compound, symmetry, system, functional, remark, result
VPdS2, No. 187, -, LDA, doubtful: it includes the strain energy of another functional's geometry, enthalpy of formation -0.94 eV atom⁻¹
Sr2Al7Si, No. 115, "neutral Al vacancy (site 4 of 5), 40-atom supercell", r2SCAN+D4, -, density of states within about 0.4 eV of the Fermi energy 0.283 states/eV per atom